r2SCAN+rVV10 on rescaled r2SCAN geometries predicts that O trapped at a vacancy of Al in CuAl2 (space group I4/mcm) (O next to 3 Al, including the vacancy's formation, O taken from O2 gas, removed Al referred to the pure element) (remark: not checked against measurements) has a dissolution energy neglecting zero-point vibrations of -2.97 eV and an impurity solution energy after r2SCAN zero-point correction of -2.93 eV. optB88-vdW//rev-vdW-DF2 gives the reaction Ti(CH3NCH2)(N(CH3)2)2(Cp)* → Ti(N(CH3)2)2(Cp)* + CH3NCH2* on Si-terminated C54-TiSi2(111) (remark: this method puts whole depositions too far uphill) a ΔrE for separately adsorbed species of -0.91 eV. r2SCAN predicts that an O atom (bonded to 4 Zn; 2.90 Å from the defect) at an O vacancy (charge 0; the missing O was bonded to 1 Ga and 3 Zn; nearest metals Ga at 1.6 Å, Zn at 1.8 Å, Zn at 2.5 Å, Zn at 2.7 Å and Ga at 3.6 Å) in amorphous Ga-Zn oxide (Ga:Zn = 1:1) (remark: such values missed their lab check; a learned potential made the glass) has a ¹⁷O quadrupolar coupling constant C_Q of -3.04 MHz and a ηQ of 0.80. r2SCAN+rVV10 gives a 4-atom indium cluster supported on hydroxylated α-Al2O3(0001) bearing 15.3 bridging OH per square nanometre (no chemical reaction with the support) (remark: this method missed its lab check) an energy of the heaped or upright form less the flat-lying form of 0.46 eV. LAK on r2SCAN geometries predicts that a Zn atom (bonded to 4 O at 1.90 to 2.07 Å) in amorphous InGaZnO4 with a low mass density of 5.53 g cm⁻³ (defect-free quenched configuration #6) (remark: such values missed their lab check; a learned potential made the glass) has a nuclear quadrupole coupling constant C_Q of ⁶⁷Zn of -26.8 MHz. ωB97M-V/SMD//B3LYP-D4 with 12 explicit outer waters gives the aqueous half-reaction [MoO2(OH)2(H2O)] + e⁻ ⇌ [MoO(OH)4]⁻ (remark: the method's mean absolute error on like measurements is 0.19 V) a standard-state reduction potential referenced to SHE of 0.14 V. ωB97M-V without VV10//ωB97X-D3(BJ) predicts that gaseous CF3Cl (name: chlorotrifluoromethane) has a molecular dipole moment of 0.49 D and a mean static electronic polarizability ⟨α⟩ of 4.74 Å^3. HSE06-D3(BJ)//r2SCAN+rVV10 gives an inhibitor layer of 2,2,6,6-tetramethyl-3,5-heptanedione (enol) (bound by Hthd + OH* → C11H19O2* + H2O) on a-SiO2 slab with 4.1 surface OH per nm² (slab cell with a surface area of 1.45 nm²) (remark: r2SCAN+rVV10 missed its lab check on layers' densities and losses; one patch of a glass that a learned potential made; the full layer is unfavourable at 200 °C and 100 Pa; the slab has a lower form) an areal density at saturation (limit: no sites left, or further molecules bound more than 0.6 eV less strongly than the first) of 1.4 molecules per nm². ωB97M-V/C-PCM//B3LYP-D4 gives the oxidation of SiH(SiH3)2–GeH3 (SiGe model cluster) at the Si–Ge bond by CH3COOOH(aq) (oxidation by a one-step mechanism, 1 mol dm⁻³ etchant, 3 explicit water molecules added) (remark: this method missed its lab check; the change with temperature is unreliable; ωB97M-V's barriers for Ge and SiGe are far above those from measured etch rates) a log10(k_Eyring/s⁻¹) per bond at 80 °C with 1 mol/L etchant of -9.0. PBE0-D3(BJ)//ωB97X-D3(BJ) gives the gas-phase dissociative electron attachment e⁻ + LaMe2(OH) → LaMe2 + OH⁻ (remark: not checked against measurements) a thermochemical threshold at 0 K of 3.54 eV. LDA on r2SCAN+rVV10 geometries predicts that an unsupported (001) nanosheet comprising 6 cationic layers of orthorhombic Pca21-HfO2 (polar axis c, 1×2 cell, with 2 × (OH⁻ added on the positive face and H⁺ added on the negative face), doped with 1 Y for Hf and 1 interstitial H per 52 Å² cell, dopants in the outermost cation layer at the polarization's negative face) (remark: the same calculation in r2SCAN+rVV10 missed its lab check; includes a lasting rearrangement of the host with the dopants in the middle) has a segregation energy of Y dopants from mid-film sites (negative if energetically favourable) of -1.629 eV per Y. r2SCAN+rVV10 predicts that 3.12 cat.% Al + 3.12 cat.% Y co-doped tetragonal Hf0.5Zr0.5O2 (P42/nmc) with compensating O vacancies on 1.56% of O sites (zero external stress, random alloy modelled by one Hf15Zr15AlYO63 SQS) has a unit-cell volume per cation site of 33.33 Å^3. ωB97M-V//PBE0-D3(BJ) gives the gas-phase reaction Mn(EtCp)2 + NH3 → Mn(EtCp)(NH2) + EtCpH (remark: not checked against measurements; the functionals disagree widely; a ground state's spin is unsure; the products need a change of spin; the barrier from the reactants' complex may be much higher) an enthalpy of activation at 298 K (one step, relative to separated reactants) of 200.9 kJ mol⁻¹, an apparent Gibbs free energy barrier of the single step at 298 K and 1 bar, relative to infinitely separated reactants of 243 kJ mol⁻¹, an apparent Gibbs free energy barrier of the single step at 500 K and 1 bar, relative to infinitely separated reactants of 274 kJ mol⁻¹ and an apparent Gibbs free energy barrier of the single step at 700 K and 1 bar, relative to infinitely separated reactants of 304 kJ mol⁻¹. RPBE//rev-vdW-DF2 predicts that the reaction 1/2 [RuCl2(CO)3]2(g) + H2(g) → Ru(s) + 3 CO(g) + 2 HCl(g) (remark: this method missed its lab check, putting depositions too far uphill) has an electronic contribution to the reaction energy of 2.64 eV, a Gibbs free energy of reaction at 200 °C and 1 bar partial pressure of each gas of -0.05 eV, a Gibbs free energy of reaction at 300 °C and 1 bar partial pressure of each gas of -0.56 eV and a Gibbs free energy of reaction at 400 °C and 1 bar partial pressure of each gas of -1.07 eV. ωB97M-V//ωB97X-D3(BJ) gives dissociative electron attachment to gas-phase SeH(vinyl) yielding C2H3⁻ and neutral SeH (remark: not checked against measurements) a thermochemical threshold at 0 K of 2.36 eV. r2SCAN-D4//ωB97X-D3(BJ) gives the gas-phase dissociative electron attachment e⁻ + AlH2(hmds) → AlH2 + hmds⁻ (hmds: bis(trimethylsilyl)amido) (remark: not checked against measurements) a thermochemical threshold at 0 K of 2.03 eV. RPBE//rev-vdW-DF2 gives the reaction Mo((CH3)3CN)2Cl2* + Si(CH3)3* → Mo((CH3)3CN)2Cl* + SiCl(CH3)3* on Mo(110) (remark: this method puts whole depositions too far uphill) a ΔrE for separately adsorbed species of 0.91 eV. scalar-relativistic ωB97M-V predicts that an isolated neutral V–Re atom pair (lowest potential curve found, separated-atom asymptote set to zero) (remark: not checked against measurements; lacks spin-orbit coupling, which matters here) has an interatomic potential energy U(r) at r = 1.6 Å of 1.004 eV and an interatomic potential energy U(r) at r = 1.8 Å of -1.093 eV. rev-vdW-DF2 predicts that an ordered monolayer of the carboxylic acid C7H6O2 (R-COOH → RCOO* + ½ H2, R = phenyl) on bare W(110) (3.54 molecules per nm², 1 per cell) (remark: a carboxylate has bent over, and binds through its carbon too) has an avg. no. of bonds to substrate of 6 per molecule, an avg. bond length, adsorbate O to substrate W of 2.14 Å and an avg. bond length, adsorbate C to substrate W of 2.44 Å. B2GP-PLYP-D3(BJ)//ωB97X-D3(BJ) gives gaseous TaO(OMe)3 (name: trimethoxooxotantalum) (remark: not checked against measurements; the ion is at best metastable) an EA_ad of -0.38 eV and an anion VDE of 1.18 eV. HSE06 gives interstitial Mo diffusion in monoclinic HfO2 (path: the lowest for long-range travel along one line, charge +2) (remark: a rival form or path lies close; not checked against measurements) a volume of migration, defined as +∂Em/∂p of 9.7 Å^3. rev-vdW-DF2 gives the reaction chain-C6* → CCCC* + C2* on Si-terminated tetragonal MoSi2(112) (chain-C6: a chain of bare carbon atoms) a breaking C–C bond length in the transition state of 2.35 Å, an imaginary frequency of the transition state (magnitude, rigid slab) of 364 cm-1, a net Bader charge on the adsorbate in the activated complex of -5.42 e and a zero-point energy contribution to the forward activation barrier of -0.10 eV. r2SCAN on r2SCAN+rVV10 geometries predicts that one HF molecule in amorphous SiN:H containing 20 at.% hydrogen (modeled as Si44N62H26) (guest in the most stable position of one cell, its centre 2.1 Å from the nearest atom of the empty glass, nearest guest–host pair H–N at 1.70 Å) (remark: not checked against measurements; the glass is a bond-switching model; for the intact gas, which may also react with the glass) has an incorporation energy relative to the isolated gas species (negative if bound) of -0.54 eV. r2SCAN+rVV10 predicts that MeSO3H adsorbed on bare monoclinic WO3(001) (associative (non-dissociative) adsorption at 0.92 nm⁻²) (remark: not checked against measurements) has an electronic adsorption energy ΔE_ads, exothermic negative of -1.47 eV. ωB97M-V//ωB97X-D3(BJ) gives the gas-phase silylation IrH(CO)4 + SiH4 → Ir(SiH3)(CO)4 + H2 an Eckart tunnelling correction κ for the highest-energy TS at 100 °C of 3.8, an Eckart tunnelling correction κ for the highest-energy TS at 200 °C of 2.1, an Eckart tunnelling correction κ for the highest-energy TS at 300 °C of 1.6 and an Eckart tunnelling correction κ for the highest-energy TS at 400 °C of 1.4. ωB97M-V/SMD//B3LYP-D4 gives the aqueous cleavage of the Si-N bond of Si(NHSiH3)3-NH2 (a cluster model of silicon nitride) by two HF (3 further explicit waters, etchant at 1 mol/L, its parts already together, associative path) (remark: this method missed its lab check; the change with temperature is unreliable; ωB97M-V's Si-N barriers are far below those from measured etch rates) a Gibbs free energy of activation ΔG‡ at 80 °C for the greatest climb from the reactants or any previously reached minimum of 27.5 kJ mol⁻¹ and a lg(k/s⁻¹) per bond from Eyring theory at 80 °C and c(preassociated etchant) = 1 mol/L of 8.8. r2SCAN+rVV10 in VASP predicts that pseudomorphic Zn/Cu(110) (remark: this method missed its lab check on wetting) has a binding energy per atom of the first monolayer relative to free atoms (positive = bound) of 2.20 eV and an energy of the substrate-capped first monolayer relative to the uncapped overlayer, per film atom of 0.24 eV. r2SCAN+rVV10 predicts that one B atom on free-standing monolayer h-BN with a divacancy (where it lands) has a maximum guest harmonic frequency in the rigid-sheet approximation of 1062 cm-1, a 2nd highest harmonic vibrational frequency of the guest (sheet fixed) of 737 cm-1 and a harmonic vib. freq. of the guest (3rd highest, fixed host) of 421 cm-1. LAK ΔSCF on r2SCAN geometries predicts that a Ga atom (neighbours O at 1.85, 1.87 and 1.89 Å; H at 1.54 Å; nearest metal Ga at 3.02 Å; 1.54 Å from the defect) at interstitial H (charge -1; as H on metal; nearest metals Ga at 1.5 Å, Ga at 1.8 Å, Ga at 3.0 Å, Ga at 3.1 Å and Ga at 3.2 Å) in amorphous Ga-Zn oxide (Ga:Zn = 5:1) (remark: not checked against measurements; a learned potential made the glass; usually not the lowest form at this charge; without the cell's charged background, about 0.2 eV higher per unit of positive charge) has a Ga 2p binding energy relative to the average for gallium in the defect-free film of -0.21 eV. HSE06 predicts that Pt on a lattice site paired with O at an interstitial site in c-Si (charge +1, spin 1/2, about Cs symmetry, nucleus: Si with 4 Si at 2.35 to 2.37 Å, 5.89 Å from the atom with the most spin, mean of 2 alike) (remark: probably depends on the cell's size; the isotropic part lacks core polarization) has an isotropic ²⁹Si hyperfine parameter A_iso of -4.87 MHz and a silicon-29 dipolar hyperfine coupling constant (A∥ − A_iso)/2 of -1.89 MHz. PBEsol ΔSCF on r2SCAN+rVV10 geometries gives a surface Zr atom (bonded to 7 O; 1.4 Å below the adsorbate-free surface's top heavy atom) beside reacted ClF3 (split into ClF (on O and Zr) and 2 × F (on Zr)) on bare monoclinic ZrO2(-111) (coverage 0.75 per nm²) (remark: its lab check passed, but had no case like this; other products may be lower; less sure for a transition metal in a compound) a Zr 3d5/2 binding energy shift relative to the substrate peak of 0.02 eV. CCSD(T)//ωB97X-D3(BJ) gives the gas-phase ion-pair formation e⁻ + InMe(OSiH3) → InMe⁺ + SiH3O⁻ + e⁻ (remark: not checked against measurements) a thermochemical threshold at 0 K of 6.95 eV.